Computed values

* tetragonal strontium iron cobalt silicide (SrFeCoSi2) [I-4m2, #119], (100) face, slab thickness = 11.9 Å: DFT-PBEsol density of states within about 0.2 eV of the Fermi energy 0.653 states/eV per atom, spin polarization near the Fermi level -9.42 %, largest single-site spin moment (m_max) 1.781 μ_B
* rhombohedral Co-Ag-Cu compound Co3Ag2Cu2 [R3m, #160]: DFT-PBEsol density of states within about 0.2 eV of the Fermi energy 0.688 states/eV per atom, spin polarization near the Fermi level -55.24 %, largest single-site spin moment (m_max) 1.712 μ_B
* Co2BiO6 [P-31m], (11-20) surface, 4.9 Å film: DFT-PBEsol density of states within about 0.2 eV of the Fermi energy 0.643 states/eV per atom, spin polarization near the Fermi level -56.45 %, largest single-site spin moment (m_max) 0.940 μ_B
* tetragonal gold indium antimonide (Au3InSb2) [I4/mmm, #139], (110) face, slab thickness = 11.2 Å: r²SCAN+SOC density of states within about 0.2 eV of the Fermi energy 0.438 states/eV per atom
* TiGaAl [I41/amd], (001) surface, 18.0 Å film: DFT-PBEsol density of states within about 0.2 eV of the Fermi energy 0.451 states/eV per atom
* Mn-Al compound Mn4Al3, (001)-oriented film, t_film ≈ 10 Å, surface ∥ parent {100}_cubic, outermost Al → Cd: DFT-PBEsol density of states within about 0.2 eV of the Fermi energy 0.723 states/eV per atom, spin polarization near the Fermi level 20.43 %, largest single-site spin moment (m_max) 0.710 μ_B
* tetragonal Zr-Ru-Co compound Zr5RuCo4 (101) surface [P4/mmm, #123], slab thickness = 9.3 Å: HSEsol density of states within about 0.2 eV of the Fermi energy 0.483 states/eV per atom, spin polarization near the Fermi level 16.70 %, largest single-site spin moment (m_max) 1.797 μ_B
* orthorhombic Mg-Hf-Pt compound MgHf3Pt2 (010) surface [Pmc2_1, #26], slab thickness = 8.0 Å: DFT-r2SCAN density of states within about 0.2 eV of the Fermi energy 0.852 states/eV per atom
* hexagonal Nb-Co-Al compound Nb2CoAl3 (10-10) surface [P6_3/mmc, #194], slab thickness = 13.3 Å: WC density of states within about 0.2 eV of the Fermi energy 0.644 states/eV per atom
* Pd-Cu-Ga compound Pd4Cu3Ga2, (10-10)-oriented film, film thickness ~7 Å, plane indexed on the ordered lattice: DFT-HSE06 density of states within about 0.2 eV of the Fermi energy 0.258 states/eV per atom
* tetragonal yttrium iridium gallium silicide (YIr2GaSi) [P4/nmm, #129], (100) face, slab thickness = 6.1 Å: HSE12s density of states within about 0.2 eV of the Fermi energy 0.350 states/eV per atom
* tetragonal Ca-Mg-La compound Ca3Mg4La (110) surface [P4/mmm, #123], slab thickness = 8.3 Å: r²SCAN+SOC (remark: doubtful) density of states within about 0.2 eV of the Fermi energy 1.081 states/eV per atom
* trigonal calcium lanthanum telluride (CaLa2Te3) [P-3m1, #164]: DFT-PBEsol density of states within about 0.2 eV of the Fermi energy 0.492 states/eV per atom, shear modulus (VRH average) 24.82 GPa, E_Hill 64.22 GPa, C11 82.70 GPa, C12 28.35 GPa, C13 43.64 GPa
* monoclinic V-W-Mo compound V7W2Mo2 (001) surface [C2/m, #12], slab thickness = 11.4 Å: r²SCAN+rVV10 density of states within about 0.2 eV of the Fermi energy 0.906 states/eV per atom
* Nb4W3 [Cm]: EV93 density of states within about 0.2 eV of the Fermi energy 0.794 states/eV per atom
* HfTi5In6 [Immm], (001) surface, 12.6 Å film: HSE12 density of states within about 0.2 eV of the Fermi energy 0.605 states/eV per atom
* tetragonal W-Co-Ni compound WCo2Ni (100) surface [I4/mmm, #139], slab thickness = 9.0 Å: DFT (LDA) density of states within about 0.2 eV of the Fermi energy 1.439 states/eV per atom
* Ir2AuSi2 [I4/mmm], (101) surface, 3.5 Å film: r²SCAN+SOC (remark: doubtful) density of states within about 0.2 eV of the Fermi energy 0.320 states/eV per atom
* monoclinic Ni-Ti compound NiTi (001) surface [P2_1/m, #11], slab thickness = 18.6 Å: HSE12s density of states within about 0.2 eV of the Fermi energy 0.392 states/eV per atom
* orthorhombic Ir-Pt compound Ir5Pt (100) surface [Cmmm, #65], slab thickness = 5.8 Å: DFT-r2SCAN density of states within about 0.2 eV of the Fermi energy 1.320 states/eV per atom
* BaRu2BP [I4mm], (100) surface, 4.0 Å film: DFT-r2SCAN (remark: doubtful) density of states within about 0.2 eV of the Fermi energy 0.449 states/eV per atom
* triclinic Pd-Ni compound Pd13Ni2 (010) surface [P-1, #2], slab thickness = 12.6 Å: DFT-HSE06 density of states within about 0.2 eV of the Fermi energy 0.428 states/eV per atom, spin polarization near the Fermi level -55.42 %, largest single-site spin moment (m_max) 1.546 μ_B
* tetragonal Zr-In-Al compound Zr2InAl (100) surface [I-4m2, #119], slab thickness = 4.1 Å: r²SCAN+D3(BJ)-ATM density of states within about 0.2 eV of the Fermi energy 0.692 states/eV per atom
* monoclinic InAlPSb (010) surface [P2_1/m, #11], slab thickness = 9.9 Å: DFT-PBEsol density of states within about 0.2 eV of the Fermi energy 0.324 states/eV per atom
* Au4In3Sb3 [P3m1]: DFT-HSE06 density of states within about 0.2 eV of the Fermi energy 0.326 states/eV per atom
* monoclinic manganese palladium telluride (MnPdTe4) [C2/m, #12]: HLE17 density of states within about 0.2 eV of the Fermi energy 0.480 states/eV per atom, spin polarization near the Fermi level 17.71 %, largest single-site spin moment (m_max) 3.745 μ_B
* rhombohedral Ba-Rh-In compound BaRh2In (11-20) surface [R-3m, #166], slab thickness = 6.9 Å: vdW-DF-C09 density of states within about 0.2 eV of the Fermi energy 0.710 states/eV per atom
* IrRhNi2 [I-4m2]: MS1 density of states within about 0.2 eV of the Fermi energy 1.201 states/eV per atom, mean Fermi velocity ⟨vF⟩ 3.008 10⁵ m/s
* zirconium germanide (Zr2Ge), (100)-oriented film, ca. 8 Å thick, outermost germanium exchanged for tin: DFT-PBEsol density of states within about 0.2 eV of the Fermi energy 1.172 states/eV per atom
* Pt-Ni compound Pt5Ni, (010)-oriented film, ca. 12 Å thick, outermost platinum exchanged for copper: vdW-DF2 (remark: doubtful) density of states within about 0.2 eV of the Fermi energy 1.252 states/eV per atom
* tetragonal manganese iron sulfide (MnFeS2) [P-4m2, #115], 2D sheet, 1L nanosheet: DFT (LDA) density of states within about 0.2 eV of the Fermi energy 1.285 states/eV per atom, spin polarization near the Fermi level -56.42 %, largest single-site spin moment (m_max) 0.955 μ_B
* FeCoPI [Pmm2], sheet, 3 layers: r²SCAN+rVV10 density of states within about 0.2 eV of the Fermi energy 0.535 states/eV per atom